{"formula": "ZrTi2Nb3Ni9", "sg": "P1, no. 1", "xc": "r2SCAN", "Zr–neighbour distance averaged over the 12 closest atoms [Å]": 2.728}
{"formula": "Zr6Sc2Si", "sg": "Immm", "xc": "r2SCAN", "Zr–neighbour distance averaged over the 12 closest atoms [Å]": 3.148}